| formula | case | theory | remark | energy of the interstitial O above the most stable state of O there [eV] |
|---|---|---|---|---|
| diffusion of O along the Cu(111)–Ru(0001) coincidence boundary | matched at 13:12 surface cells, rotated by 16.1°, Ru strained by -2.7% and -2.7% | RPBE | the same calculation in r2SCAN missed its lab check; an idealized interface | 0.00 |